| compound | symmetry | case | functional | ΔE_f [eV/atom] | observed |
|---|---|---|---|---|---|
| CrZrSe₃F | C2/m | - | r²SCAN+rVV10 | -1.7 | - |
| gallium zirconium tantalum nitride (GaZrTaN₄) | Pnma | spin polarisation off | r2SCAN | -1.1 | - |
| Na4Li7Cu3SiTe9 | C2221 | - | HSEsol | -0.8 | - |
| MnFe7B4 | Amm2 | - | r2SCAN | -0.2 | - |
| Sr₄ON₂ | P2/m | - | r2SCAN | -1.3 | - |
| lithium magnesium iridium hydride (LiMgIrH₆) | F4̄3m | - | r2SCAN | -0.5 | - |
| ZnNiO2 | Fd-3m | - | r²SCAN+U | -1.4 | - |
| strontium bismuth iron oxide (Sr₂BiFeO₆) | P2₁/m | - | r²SCAN+U | -2.2 | - |
| iron copper germanide (FeCuGe) | Pbcm | - | r2SCAN | 0.1 | - |
| Mn3O4 | I41/amd | - | r²SCAN+U | -2.1 | formation enthalpy = -1378.8 kJ/mol (298 K) |
| iron scandium gallium oxide (FeSc₂GaO₆) | Pna2₁ | - | r²SCAN+U | -2.9 | - |
| calcium tin oxide (Ca₄SnO₅) | P2₁/m | - | r2SCAN | -2.8 | - |
| CaCu₂Co₂AuGe₂O₁₂ | Pnnn | - | HSE06 | -1.2 | - |
| magnesium cadmium telluride (MgCd₂Te₃) | Cmc2₁ | - | HSE06 | -0.7 | - |
| intermetallic Mn₂CoAl | P4₂/mnm | - | r2SCAN | -0.3 | - |
| copper hafnium oxide (Cu₂HfO₃) | C2 | - | r2SCAN | -2.1 | - |